First-principles data

crystal  space group  theory  result
Ni2RhZn4  I4/mmm  r²SCAN  average volume of nickel atoms by Bader partitioning 13.1 Å3; average volume of rhodium atoms by Bader partitioning 17.1 Å3; average volume of zinc atoms by Bader partitioning 12.9 Å3
Ba1 Ge2 Pt2  C2/c  r²SCAN  average volume of barium atoms by Bader partitioning 28.1 Å3; average volume of platinum atoms by Bader partitioning 26.2 Å3; average volume of germanium atoms by Bader partitioning 18.0 Å3
Gd1 Pt2 Sn1  P63/mmc  r²SCAN  average volume of gadolinium atoms by Bader partitioning 16.4 Å3; average volume of platinum atoms by Bader partitioning 23.1 Å3; average volume of tin atoms by Bader partitioning 19.3 Å3
Al1 Am1 O5 Ta1  C2/c  r²SCAN  average volume of aluminum atoms by Bader partitioning 3.6 Å3; average volume of americium atoms by Bader partitioning 20.6 Å3; average volume of tantalum atoms by Bader partitioning 9.1 Å3; average volume of oxygen atoms by Bader partitioning 14.7 Å3
Ca2 Ir1 Sr1  Cmcm  r²SCAN  average volume of strontium atoms by Bader partitioning 26.3 Å3; average volume of calcium atoms by Bader partitioning 22.5 Å3; average volume of iridium atoms by Bader partitioning 53.2 Å3
As1 Sn5 Te4  I4/mmm  r2SCAN+rVV10  average volume of tin atoms by Bader partitioning 25.0 Å3; average volume of arsenic atoms by Bader partitioning 29.9 Å3; average volume of tellurium atoms by Bader partitioning 36.1 Å3
Ga2 Ni9 Ta1  P4/mmm  r²SCAN  average volume of tantalum atoms by Bader partitioning 12.1 Å3; average volume of nickel atoms by Bader partitioning 11.3 Å3; average volume of gallium atoms by Bader partitioning 11.1 Å3
Rb3ZnNi2F9  P-3m1  r2SCAN+U  average volume of rubidium atoms by Bader partitioning 21.1 Å3; average volume of zinc atoms by Bader partitioning 8.5 Å3; average volume of nickel atoms by Bader partitioning 8.8 Å3; average volume of fluorine atoms by Bader partitioning 12.8 Å3
Er1 Mn1 O3  Pnma  r2SCAN+U  average volume of erbium atoms by Bader partitioning 12.2 Å3; average volume of manganese atoms by Bader partitioning 7.6 Å3; average volume of oxygen atoms by Bader partitioning 11.9 Å3
Pd6Ag3Sb  P21/m  r²SCAN  average volume of palladium atoms by Bader partitioning 16.3 Å3; average volume of silver atoms by Bader partitioning 16.0 Å3; average volume of antimony atoms by Bader partitioning 16.7 Å3
Nb3 Pt2 Ti4  P-3m1  r²SCAN  average volume of titanium atoms by Bader partitioning 10.5 Å3; average volume of niobium atoms by Bader partitioning 17.9 Å3; average volume of platinum atoms by Bader partitioning 25.1 Å3
Pt6 Rh2 Zn1  C2/m  r²SCAN  average volume of rhodium atoms by Bader partitioning 13.8 Å3; average volume of platinum atoms by Bader partitioning 15.9 Å3; average volume of zinc atoms by Bader partitioning 9.9 Å3
Ge2 Pa1 Rb3 Te6  C2/m  r2SCAN+rVV10  average volume of rubidium atoms by Bader partitioning 30.0 Å3; average volume of protactinium atoms by Bader partitioning 22.6 Å3; average volume of germanium atoms by Bader partitioning 20.9 Å3; average volume of tellurium atoms by Bader partitioning 45.6 Å3
Au3 Ge1 Sr2  Pmm2  r²SCAN  average volume of strontium atoms by Bader partitioning 18.7 Å3; average volume of gold atoms by Bader partitioning 29.3 Å3; average volume of germanium atoms by Bader partitioning 24.7 Å3
Ca2 Rh1 Si3  Fmmm  r²SCAN  average volume of calcium atoms by Bader partitioning 13.9 Å3; average volume of rhodium atoms by Bader partitioning 27.3 Å3; average volume of silicon atoms by Bader partitioning 23.1 Å3
Al2 Au3  Pnma  r²SCAN  average volume of gold atoms by Bader partitioning 24.4 Å3; average volume of aluminum atoms by Bader partitioning 7.0 Å3